Computed values

Compound	Symmetry	Method	Result
Rb$_2$PuCl$_6$	#186	r2SCAN+rVV10	calculated energy band gap 1.2 eV
La$_3$AlVS$_7$	#173	HSE06	calculated minimum vertical gap between the valence and conduction bands 2.58 eV